{"compound": "NaMg3NbAs4", "space_group": "P-43m, #215", "method": "HSE06", "calculated energy gap [eV]": 1.88}
{"compound": "Sr3Mn2O7", "space_group": "I4/mmm", "method": "r2SCAN", "bulk modulus K [GPa]": 154}
{"compound": "ZrNb3N3", "space_group": "Pm-3m, #221", "system": "spin-orbit: if heavy", "method": "isotropic Eliashberg theory in r²SCAN", "T_c (iso. Eliashberg, r2SCAN, incl. any SOC correction) [K]": 9.7}
{"compound": "Zn2SnSi2As2Se", "space_group": "P-4m2, #115", "method": "r2SCAN", "calculated density [g/cm3]": 4.75, "E_hull (compound itself excluded from the hull) [meV/atom]": 108, "energy of cohesion [eV atom⁻¹]": 3.22}
{"compound": "K2HgZn2SnTe6", "space_group": "C2/c", "system": "(001) surface", "method": "r²SCAN+rVV10", "VBM depth below vacuum [eV]": 4.81}
{"compound": "ReSi2", "space_group": "I4/mmm", "method": "G0W0@r²SCAN", "inelastic lifetime τ of 2 eV electrons in the G0W0 approximation [fs]": 6.6, "G₀W₀ IMFP for 2 eV electrons [nm]": 4.3, "G₀W₀ IMFP for 5 eV electrons [nm]": 2.3, "G0W0 quasiparticle lifetime of holes 2 eV below the Fermi level [fs]": 14.5, "G0W0 hole inelastic mean free path at 2 eV [nm]": 7.5}
{"compound": "Ba4Cu3O7", "space_group": "Cmmm, #65", "method": "r²SCAN+U", "calculated density [g/cm3]": 6.05, "E_hull (compound itself excluded from the hull) [meV/atom]": 13, "Fermi-level density of states [per eV per atom]": 0.04}
{"compound": "2H-CuAlO2", "space_group": "P63/mmc", "system": "temperature: 300", "method": "r2SCAN", "maximum directional lattice thermal conductivity at 300 K from the Boltzmann transport equation with r2SCAN [W/mK]": 82.47, "mean κ_lat at 300 K with no phonon–isotope scattering (r2SCAN phonon BTE) [W/mK]": 65.60, "Γ_4ph/Γ_total of heat-carrying phonons at 300 K (r2SCAN, BTE) [%]": 6.9, "cutoff MFP giving half of the total lattice thermal conductivity at 300 K by the BTE with the r2SCAN meta-GGA [nm]": 81.6, "aa component of the lattice thermal conductivity tensor at 300 K (BTE with r2SCAN force constants) [W/mK]": 55.61, "BTE-calculated b-direction phonon thermal conductivity κ_ph at 300 K in r2SCAN [W/mK]": 55.61, "expt.": "CuAlO2 (delafossite, R-3m): thermal conductivity 3.5 W/(m K) (298 K)"}